Simulation summary

Pt in place of one Mo atom in the top plane of the stepped Mo(321) surface by rev-vdW-DF2 => height of Pt above the clean surface's top atoms 0.00 Å, displacement of Pt from the lattice site 0.03 Å, distance from Pt to the nearest Mo 2.61 Å, Bader charge of Pt -1.07 e, largest displacement of a host atom 0.10 Å
Pt in place of one Ir atom in the top plane of the Ir(100) surface by rev-vdW-DF2 (remark: the real surface reconstructs, unlike this one) => height of Pt above the clean surface's top atoms 0.09 Å, displacement of Pt from the lattice site 0.09 Å, distance from Pt to the nearest Ir 2.73 Å, Bader charge of Pt -0.19 e, largest displacement of a host atom 0.03 Å
Pt substituting for one Ni atom at a depth of 2.1 Å in Al/Ni-terminated NiAl(110) by rev-vdW-DF2 => height of Pt above the clean surface's top atoms -2.12 Å, displacement of Pt from the lattice site 0.02 Å, distance from Pt to the nearest Al 2.55 Å, distance from Pt to the nearest Ni 2.83 Å, Bader charge of Pt -2.58 e, largest displacement of a host atom 0.13 Å
Pt_Al defect 2.2 Å beneath the Al/Ir-terminated (110) surface of IrAl by rev-vdW-DF2 => height of Pt above the clean surface's top atoms -2.20 Å, displacement of Pt from the lattice site 0.04 Å, distance from Pt to the nearest Ir 2.59 Å, distance from Pt to the nearest Al 2.99 Å, Bader charge of Pt -0.34 e, largest displacement of a host atom 0.13 Å
substitutional Pt (Ru site, 0.2 Å deep) in Ru/Si-terminated RuSi(110) (CsCl prototype) by rev-vdW-DF2 => height of Pt above the clean surface's top atoms -0.09 Å, displacement of Pt from the lattice site 0.08 Å, distance from Pt to the nearest Si 2.55 Å, distance from Pt to the nearest Ru 2.90 Å, Bader charge of Pt -0.96 e, largest displacement of a host atom 0.07 Å
Pt in place of one Si atom 4.6 Å below the Si/Ti-terminated C54-TiSi2(131) surface, axes a < b < c by rev-vdW-DF2 => height of Pt above the clean surface's top atoms -4.51 Å, displacement of Pt from the lattice site 0.08 Å, distance from Pt to the nearest Si 2.53 Å, distance from Pt to the nearest Ti 2.61 Å, Bader charge of Pt -1.34 e, largest displacement of a host atom 0.11 Å
Pt-doped Rh(100) (one substitutional dopant, site 1.8 Å below the surface) by rev-vdW-DF2 => height of Pt above the clean surface's top atoms -1.82 Å, displacement of Pt from the lattice site 0.00 Å, distance from Pt to the nearest Rh 2.66 Å, Bader charge of Pt -0.21 e, largest displacement of a host atom 0.03 Å
Pt_Cu defect 3.5 Å beneath the Al-terminated (001) surface of θ-CuAl$_2$ by rev-vdW-DF2 => height of Pt above the clean surface's top atoms -3.39 Å, displacement of Pt from the lattice site 0.08 Å, distance from Pt to the nearest Cu 2.55 Å, distance from Pt to the nearest Al 2.57 Å, Bader charge of Pt -3.43 e, largest displacement of a host atom 0.24 Å
Pt-substituted Al$_3$Ti(110) (Al-terminated, one Al → Pt, site depth 1.1 Å) by rev-vdW-DF2 => height of Pt above the clean surface's top atoms -1.15 Å, displacement of Pt from the lattice site 0.04 Å, distance from Pt to the nearest Al 2.68 Å, distance from Pt to the nearest Ti 2.79 Å, Bader charge of Pt -2.40 e, largest displacement of a host atom 0.12 Å
Al/Rh-terminated RhAl(110) with one outermost Al atom replaced by Pt by rev-vdW-DF2 => height of Pt above the clean surface's top atoms 0.07 Å, displacement of Pt from the lattice site 0.07 Å, distance from Pt to the nearest Rh 2.68 Å, distance from Pt to the nearest Al 2.82 Å, Bader charge of Pt -0.66 e, largest displacement of a host atom 0.17 Å
Pt-substituted IrSi(011) (Si-terminated, one Si → Pt, site depth 4.5 Å), shortest axis b, longest axis c by rev-vdW-DF2 (remark: a whole plane shifted sideways, so it may depend on the slab's size) => height of Pt above the clean surface's top atoms -4.44 Å, displacement of Pt from the lattice site 0.59 Å, distance from Pt to the nearest Ir 2.56 Å, distance from Pt to the nearest Si 2.69 Å, Bader charge of Pt -0.26 e, largest displacement of a host atom 0.74 Å